DFT results

DFT-r2SCAN gives an O atom (neighbours Zn at 1.85 Å (which has 4 O), Ga at 2.05 Å (6 O), In at 2.07 Å (6 O), Zn at 2.10 Å (6 O); H at 2.22 Å; 2.22 Å from the defect) at interstitial H (charge -1; as H on metal; nearest metals Ga at 1.5 Å, Zn at 2.5 Å, In at 2.6 Å, Zn at 2.9 Å and In at 3.3 Å) in amorphous InGaZnO4 generated with a cooling rate of 270 K/ps (remark: such values missed their lab check; a learned potential made the glass; usually not the lowest form at this charge) a NQCC C_Q for ¹⁷O of 1.92 MHz and an asymmetry parameter η of the electric field gradient tensor of 0.54.